First-principles data

At the HISS level, O-site Cl in amorphous In-Zn mixed oxide ([In]:[Zn] = 2:1) (Fermi level at the conduction-band minimum, relative to ½Cl₂ and ½O₂) (remark: a learned potential made the glass; not checked against measurements; some sites trap no further electrons) shows a standard deviation of the formation energy over sites, charge state +1 of 0.47 eV.
According to HSE06 hybrid DFT, O-site Cl in amorphous In-Ga mixed oxide ([In]:[Ga] = 1:5) (Fermi level at the conduction-band minimum, relative to ½Cl₂ and ½O₂) (remark: a learned potential made the glass; not checked against measurements) has a standard deviation of the formation energy over sites, charge state +1 of 0.54 eV.